{"formula": "C9H11BrN2O3", "sg": "P-1", "xc": "r²SCAN+rVV10", "bulk over shear modulus": 2.74, "longitudinal sound speed [km/s]": 3.53, "transverse sound speed [km/s]": 1.75, "mean sound speed [km/s]": 1.97, "Debye temperature [K]": 276, "minimum lattice thermal conductivity [W/(m K)]": 0.87}
{"formula": "tetragonal LaSc4Al5", "sg": "P4/mmm, no. 123", "xc": "r2SCAN", "unscreened plasma energy of free electrons [eV]": 2.94, "least unscreened plasma energy over polarisations [eV]": 1.70, "lowest plasmon [eV]": 13.74, "plasmonic quality −ε1/ε2 at 633 nm": 0.09, "sunlight absorbed by an opaque piece [%]": 41, "daylight through a 10 nm film [%]": 19}
{"formula": "trigonal LaHfNbO6", "sg": "P-31c, no. 163", "xc": "r2SCAN", "nearest neighbours (Nb–O) [Å]": 1.99, "nearest neighbours (Hf–O) [Å]": 2.08, "nearest neighbours (La–O) [Å]": 2.46}
{"formula": "Hf2ZnSi2", "sg": "C2/m", "xc": "r2SCAN", "field gradient Vzz (Zn) [×10²¹ V/m²]": 3.07, "field gradient's asymmetry (Zn)": 0.42, "quadrupole coupling size (Zn) [MHz]": 9.05, "highest NQR line (Zn) [MHz]": 2.63}
{"formula": "Li2MnAlO4", "sg": "P21/c", "xc": "r²SCAN+U", "energy above hull [meV/atom]": 61, "density [g/cm³]": 3.39}
{"formula": "tetragonal BaSr2Mg2", "sg": "P4/mbm, no. 127", "xc": "r2SCAN", "electrons per atom (filled shells, Ba 5p)": 6.0, "band centre from the Fermi level (filled shells, Ba 5p) [eV]": -14.56}
{"formula": "trigonal BaNiCuSi", "sg": "P-3m1, no. 164", "xc": "r2SCAN", "mean Bader basin volume (Ba) [Å³]": 28.5, "mean Bader basin volume (Ni) [Å³]": 16.4, "mean Bader basin volume (Cu) [Å³]": 16.2, "mean Bader basin volume (Si) [Å³]": 20.7}
{"formula": "tetragonal CrCuAl2", "sg": "P4/mmm, no. 123", "xc": "r2SCAN", "remark": "metallic, and in good metals electrons carry most of the heat", "bulk over shear modulus": 1.77, "longitudinal sound speed [km/s]": 6.00, "transverse sound speed [km/s]": 3.40, "mean sound speed [km/s]": 3.79, "Debye temperature [K]": 473, "minimum lattice thermal conductivity [W/(m K)]": 1.3}